Simulation summary

compound; space group; case; functional; work function [eV]
Al1 Cr1 Mn1 V1; F-43m, No. 216; (100)-oriented surface, outermost layer VAl, subsurface CrMn; r2SCAN meta-GGA; 3.5
C15 YbIr2; -; (100)-oriented surface, outermost layer 2 Ir, subsurface Yb; r2SCAN meta-GGA; 4.7
B2 Ta3; P4/mbm, No. 127; (001)-oriented surface, outermost layer TaB2, subsurface 2 Ta; r2SCAN meta-GGA; 3.8
WC-type ZrSe; -; (10-10)-oriented surface, outermost layer Zr, subsurface Se; r2SCAN meta-GGA; 4.2
Ba3 In4 Pt4; Immm, No. 71; (001)-oriented surface, outermost layer Ba, subsurface 2 In; r2SCAN meta-GGA; 2.4
Si11 Y8; Imm2, No. 44; (013)-oriented surface, outermost layer half a layer of Si, subsurface Y and Si; r2SCAN meta-GGA; 3.8
Nb1 Re1 Si1; Ima2, No. 46; (011)-oriented surface, outermost layer half a layer of Nb, subsurface 2 Nb; r2SCAN meta-GGA; 4.0
UFe8Al4; I4/mmm; (110) surface, ending in half a plane of Fe over 2 Al; r2SCAN meta-GGA; 4.5
Bi2 Rh1 Zr6; P-62m, No. 189; (10-10)-oriented surface, outermost layer Zr, subsurface Bi; r2SCAN meta-GGA; 3.9
MnFe3Si4; R3; (01-12) surface, ending in half a plane of Si over Si and FeSi; r2SCAN meta-GGA; 4.7
Ti3Mn2In; P4/mmm; (101) surface, ending in Mn over Mn; r2SCAN meta-GGA; 4.0
Mg1 Sn1 Tb1; I4/mmm, No. 139; (101)-oriented surface, outermost layer Tb, subsurface Sn; r2SCAN meta-GGA; 2.9
Co3 Ga1 Ge2; P6/mmm, No. 191; (10-10)-oriented surface, outermost layer Ge, subsurface 2 Co; r2SCAN meta-GGA; 4.3
Co1 Si1 Ta1; Pnma, No. 62; (001)-oriented surface, outermost layer Co, subsurface Si; r2SCAN meta-GGA; 4.5
In3 Rh2 Ti3; P-62m, No. 189; (0001)-oriented surface, outermost layer Rh2In3, subsurface 3 Ti; r2SCAN meta-GGA; 4.2
Mo3Cr2MnB4; Amm2; (010) surface, ending in half a plane of Cr over Mo; r2SCAN meta-GGA; 4.2